Formula, Space group, Case, Method, Remark, Result
one N atom replacing one O atom in amorphous In-Ga-Zn oxide (In:Ga:Zn atomic ratio 2:1:1), -, "O site with Zn–O = 1.97 Å and In–O = 2.16, 2.18, 2.26 Å before defect formation", DD-PBE0, "a learned potential made the glass; not checked against measurements, and a related check on crystals missed; one site in one model", "reaction energy of filling the O vacancy (negative if favourable) (from ½N2, charge 0 when empty and -1 when filled, Fermi level at the conduction band minimum) 0.10 eV; reaction energy of filling the O vacancy (negative if favourable) (from ½N2, charge +2 when empty and -1 when filled, Fermi level at the conduction band minimum) -0.32 eV"
ZnTe, F-43m, "N on Te's site, with the pure elements as reservoirs", r2SCAN+rVV10 with HSE06 band edges, not checked against measurements, formation energy with Fermi level in mid gap 1.72 eV; most stable charge with Fermi level in mid gap -1 e
Σ11 (77-1)/(-5-57)[1-10] asymmetric tilt grain boundary in rock-salt TiN, -, -, RPBE, not checked against measurements, grain boundary energy 2.111 J/m²
amorphous InGaZnO4 of low density (5.53 g/cm³), -, "O atom (bonded to 2 In and 1 Ga; 2.53 Å from the defect) at an O vacancy holding one H (charge -1; as H on metal; the missing O was bonded to 1 In and 2 Ga; nearest metals Ga at 1.6 Å, In at 2.1 Å, Ga at 2.5 Å, Zn at 3.4 Å and In at 3.5 Å)", DFT (r2SCAN), "not checked against measurements; a learned potential made the glass; metals trap two of the electrons, and in HSE06 such forms are almost never as stable as charge +1; includes a lasting rearrangement of the glass; without the cell's charged background, about 0.2 eV higher per unit of positive charge; with the core hole its sign may differ", initial-state O 1s binding-energy shift (relative to its element's mean in the defect-free film) -0.41 eV; initial-state O 1s binding-energy shift (relative to the same atom without the defect) -0.17 eV
a-Si₃N₄ with 4.3 NH₂/nm² and 4.3 NH/nm², -, "reaction [C11H19O2]* + HfCl4 → Cl* + [C11H19O2]HfCl3 at a full inhibitor layer of 2,2,6,6-tetramethyl-3,5-heptanedione (enol) (bound by Hthd + NH2* → C11H19O2* + NH3; 1.7 per nm²), supercell area 1.16 nm², p_gas = 10 Pa", transition-state theory on HSE06-D3(BJ)//r2SCAN+rVV10, "not checked against measurements; from a constrained structure, not a true saddle; its edge-sharing tetrahedra may be unusually reactive; one patch of a glass that a learned potential made; the slab has a lower form; with estimated vibrations", log10 of the rate constant of the reaction from the adsorbed state in s⁻¹ (250 °C) -19.8
Mo_6 cluster on the clean TaC(100) surface, -, "lowest-energy structure found, unreacted with the surface", DFT-PBEsol, "the same calculation in r2SCAN+rVV10 missed its lab check; a larger cell may hold a lower, longer shape", binding energy per atom against isolated adatoms (positive if bound) 1.86 eV; energy to detach one atom as an isolated adatom 2.36 eV; energy per atom relative to the bulk metal 1.27 eV; binding energy per atom against free atoms (positive if bound) 5.85 eV; energy to split into adsorbed clusters of 4 and 2 atoms 1.55 eV; energy to split into adsorbed clusters of 3 and 3 atoms 2.91 eV
gaseous MnBr3, -, name: manganese tribromide, CCSD(T)//ωB97X-D3(BJ), not checked against measurements; spin-contaminated, anion vertical detachment energy 5.29 eV
gaseous W(C2H4)(CO)5, -, name: pentacarbonyl(ethylene)tungsten, B2GP-PLYP-D3(BJ)//ωB97X-D3(BJ), not checked against measurements, vertical ionization energy 8.07 eV; adiabatic ionization energy 7.96 eV
aqueous half-reaction [VOF4(OH)]²⁻ + H⁺ + e⁻ ⇌ [VOF4(H2O)]²⁻, -, -, PBE0-D3(BJ)/SMD//B3LYP-D4 with 12 explicit outer waters, the method's mean absolute error on like measurements is 0.19 V, standard reduction potential vs SHE 1.43 V
amorphous phase of MgAl₂O₄, -, "reaction Mg-O + H2O → Mg-OH + H-O of one molecule with one Mg-O bond, at a representative 2.2 Å Mg–O bond, with the attacked Mg coordinated by 5 O, and the leaving O by 2 Al and 2 Mg at 90°, 95° and 106° to that bond", transition-state theory on r2SCAN+rVV10, not checked against measurements; a learned potential made the glass; other bonds change too; may be several orders of magnitude too high; the search is unsure in glasses with a metal; no tunnelling or back reaction, "log10 of the rate constant in s⁻¹ (once the molecule is beside the bond, 25 °C) 8.6; log10 of the rate per bond in s⁻¹ (in equilibrium with the gas at 1 bar, 25 °C) -15.8"
"a-Si₂N₂O with NH₂, OH and NH surface densities of 1.7, 3.4 and 3.4 nm⁻²", -, "band of the antisymmetric Si-N stretch of NH bonded to two Si (mixed with the Si-O stretch of OH bonded to Si; 2 modes per cell), 1.2 nm² supercell", rev-vdW-DF2, "one small patch, and a learned potential made the glass", mean length of the stretching bonds 1.725 Å
gas-phase ion-pair formation e⁻ + NEt → CH3CHN⁺ (rearranged) + H⁻ + e⁻, -, parent molecule: ethylnitrene, ωB97M-V//ωB97X-D3(BJ), not checked against measurements, thermochemical threshold energy at 0 K 6.92 eV
C–C bond cleavage in C2* to give 2 C* on Ir(111), -, -, optB88-vdW//rev-vdW-DF2, the same calculation in rev-vdW-DF2 missed its lab check, activation barrier from the adsorbed reactant 0.94 eV
additional copper atom in the amorphous Y₂Si₂O₇ matrix, -, "defect charge +2, E_F at mid-gap, mean over cells (lowest-energy site in each)", r2SCAN+rVV10 on r2SCAN geometries, not checked against measurements; a learned potential made the glass; the glass settled further in some cells, solution energy (against bulk Cu) 2.01 eV; solution energy (against a free Cu atom) -2.12 eV
the reaction SiBrN(CH3)2* → SiN(CH3)2* + Br* on Si-terminated NbSi2(10-12), -, -, optB88-vdW//rev-vdW-DF2, not checked against measurements, reaction energy (each species adsorbed separately) -0.33 eV
zinc-blende gallium(III) antimonide, #216, "tin atom occupying an antimony lattice site, using elemental reference phases for the atomic chemical potentials", hybrid DFT (HSE06), an unsure finite-size correction; not checked against measurements, formation energy with Fermi level in mid gap 0.63 eV; most stable charge with Fermi level in mid gap -1 e; formation energy with Fermi level at valence band top (charge 0) 0.96 eV; formation energy with Fermi level at valence band top (charge -1) 1.07 eV
hydroxylated β-Ga₂O₃(010) with 5.8 terminal and 5.8 bridging OH/nm², -, "reaction O-H* + (O)2GaMe* → (O)3Ga* + CH4 (later ligand exchange; following O-H* + GaMe3 → O-GaMe2* + CH4 and then O-H* + O-GaMe2* → (O)2GaMe* + CH4; the grafted Ga is bonded to two O and two OH of the surface), surface cell area 1.37 nm²", r2SCAN+rVV10, not checked against measurements, "reaction energy (to the separated products) 0.62 eV; reaction energy (to the adsorbed products, before desorption) 0.38 eV; desorption energy of the gaseous product 0.25 eV"
cubic cobalt disilicide (CoSi₂), #225, "free-standing 0.85 nm diameter [100] nanowire, longitudinal transport at 300 K, one 24-atom Co₈Si₁₆ unit per period", RPBE on rescaled r2SCAN geometries, not checked against measurements; functionals differ widely on its moments, ballistic conductance 2.36 G₀; ballistic conductance per cross-sectional area 0.315 ×10¹⁵ S/m²; ratio to the bulk's ballistic conductance per area 0.401; ratio to the bulk's conductivity (at the same constant relaxation time) 0.120; share of the ballistic conductance in the better-conducting spin channel 52 %
vacancy of N beside a vacancy of N in free-standing monolayer h-BN, -, -, r2SCAN+rVV10, -, most stable charge with Fermi level in mid gap 0.00 e
bare TiN(100) vs. amorphous SiO₂ (4.1 OH nm⁻²), -, "initial uptake of bis(cyclopentadienyl)dihydridomolybdenum after the inhibitor butanethiol (100 Pa; a layer with a one-molecule gap in each cell wherever it stays), precursor partial pressure 10 Pa", transition-state theory on rev-vdW-DF2//r2SCAN+rVV10 (no better than guessing on published processes), "this method missed its lab check on sticking probabilities; first steps on ideal surfaces, not a film's selectivity; one patch of a glass that a learned potential made; the limits are for a further step that takes 1 s or no time; the slab has a lower form; this approach missed its lab check on selectivity; uptake on SiO2 may be too high; uptake on TiN(100) is rough", lower limit of log10 of the uptake rate on TiN(100) over that on SiO2 (150 °C) -39.6; lower limit of log10 of the uptake rate on TiN(100) over that on SiO2 (250 °C) -32.1; lower limit of log10 of the uptake rate on TiN(100) over that on SiO2 (350 °C) -25.0; upper limit of log10 of the uptake rate on TiN(100) over that on SiO2 (150 °C) -26.1; upper limit of log10 of the uptake rate on TiN(100) over that on SiO2 (250 °C) -21.2; upper limit of log10 of the uptake rate on TiN(100) over that on SiO2 (350 °C) -17.9
SiH2(NMe2)2 adsorbed on bare anatase TiO2(101), -, associative (non-dissociative) adsorption at 0.86 nm⁻², ωB97M-V//r2SCAN+rVV10, "not checked against measurements; partly dissociated, with a bond stretched by over 18%", adsorption energy (negative if bound) -1.66 eV
clean p(2×2)-reconstructed Si(100) surface with asymmetric dimers, -, "AsH3 adsorbed, supercell area 1.18 nm², p_gas = 10 Pa", transition-state theory on r2SCAN+rVV10, -, "log10 of the equilibrium fractional coverage by the intact molecule, ignoring reactions (250 °C) -2.6"
"Si–N bond scission in Si(CH₃)₃-NHSiH₃, a molecular model of SiCN, via acidic hydrolysis with H₃O⁺ in water", -, "associative pathway, 3 additional explicit waters, etchant concentration 1 mol/L", ωB97M-V/SMD//B3LYP-D4, this method missed its lab check; the change with temperature is unreliable; ωB97M-V's Si-N barriers are far below those from measured etch rates, "Gibbs energy barrier at 80 °C (largest rise from the reactants or any minimum reached first) 42.4 kJ/mol; log10 of the Eyring rate per bond in s⁻¹ (80 °C, 1 mol/L of etchant) 6.6; Gibbs energy barrier at 160 °C (largest rise from the reactants or any minimum reached first) 56.7 kJ/mol; log10 of the Eyring rate per bond in s⁻¹ (160 °C, 1 mol/L of etchant) 6.1"
bare Cu(111) slab, -, "reaction Hf(OtBu)4 → C16H35HfO4* + H* (by C-H scission; Hf(OtBu)4 = tetrakis(tert-butoxo)hafnium) at a full inhibitor layer of ethanol (bound by EtOH → C2H5O* + ½ H2; 4.7 per nm²), less one molecule per cell,, supercell area 1.48 nm², p_gas = 10 Pa", transition-state theory on rev-vdW-DF2//r2SCAN+rVV10, "not checked against measurements; the inhibitors move aside, over an unknown barrier; with estimated vibrations", log10 of the rate constant of the reaction from the adsorbed state in s⁻¹ (250 °C) -3.0
gas-phase reaction Zr(OiPr)4 + NH3 → Zr(NH2)(OiPr)3 + iPrOH, -, -, PBE0-D3(BJ), not checked against measurements; the saddle lies below the separated products; the barrier from the reactants' complex may be much higher, "activation enthalpy at 298 K (one step, from separated reactants) 32.8 kJ/mol; activation entropy at 298 K and 1 bar (one step, from separated reactants) -184 J/(mol K)"
TiSi, Pnma, W on Si's site, DFT-PBEsol, not checked against measurements, "formation energy relative to that of W's most stable site (extreme Ti-rich limit, where a native defect costs no energy) 0.00 eV; formation energy relative to that of W's most stable site (extreme Si-rich limit, where a native defect costs no energy) 5.76 eV; formation energy relative to that of W's most stable site (chemical potentials midway between their two extremes) 2.43 eV"
(101) surface of α-cristobalite SiO₂ with a single-silanol density of 4.9 nm⁻², -, "C atom (in a molecule with no bond to the surface; bonded to 3 C and Hf; one of 2 alike) of intact adsorbed Hf(MeCp)2Me(OMe), coverage 0.61 × 10¹⁴ cm⁻²", r2SCAN ΔSCF on r2SCAN+rVV10 geometries, not checked against measurements, core-level C 1s binding-energy shift (relative to C bonded to 3 C and Hf in gaseous Hf(MeCp)2Me(OMe)) 0.10 eV; initial-state part of the C 1s shift (relative to C bonded to 3 C and Hf in gaseous Hf(MeCp)2Me(OMe)) 0.62 eV; final-state (screening) part of the C 1s shift (relative to C bonded to 3 C and Hf in gaseous Hf(MeCp)2Me(OMe)) -0.52 eV
"(101̄0) surface of fluorinated wurtzite-type ZnO, 11.9 F atoms/nm²", -, "reaction Zn(acac)* + F* + Hacac(g) → Zn(acac)2* + HF(g) at a top Zn atom (originally bonded to 4 F and 1 O), surface unit cell of 1.34 nm²", RPBE//r2SCAN+rVV10, "not checked against measurements; crowded by its periodic images; the surface is metastable, as it has a lower form", reaction energy of the ligand's uptake 1.20 eV
amorphous HfO2 with 6.7 OH per nm², -, "isopropanol adsorbed, 1.19 nm² cell", HSE06-D3(BJ)//r2SCAN+rVV10, not checked against measurements; one patch of a glass that a learned potential made, molecular adsorption energy (negative if bound) -1.26 eV
electron attachment to an isolated Al(CF₃)Cl₂ molecule with dissociation into neutral AlCl₂ and the CF₃⁻ anion, -, -, CCSD(T)//ωB97X-D3(BJ), not checked against measurements, thermochemical threshold energy at 0 K 1.54 eV
the reaction SiH2F2* → SiH2F* + F* on Si-terminated Mo3Si(110), -, -, RPBE//rev-vdW-DF2, -, activation barrier from the adsorbed reactant 0.73 eV; energy of the transition state relative to the gas-phase reactant -0.14 eV
c-CH₂CH₂CH₂CH₂CH/Mo(110), -, -, RPBE//rev-vdW-DF2, the same calculation in rev-vdW-DF2 missed its lab check, formation energy (against CH4(g) and H2(g)) 4.76 eV